[rev-vdW-DF2] adsorbed BCl2 on Mo(111): net Bader charge on the adsorbate = -0.79 e, work function change on adsorption (one adsorbate per 1.2 nm²) = 0.08 eV, highest harmonic wavenumber of the adsorbate = 641 cm-1
[rev-vdW-DF2] adsorbed CHCC(C)CC on Ru(10-11): net Bader charge on the adsorbate = -1.53 e, work function change on adsorption (one adsorbate per 0.93 nm²) = -0.19 eV, highest harmonic wavenumber of the adsorbate = 3055 cm-1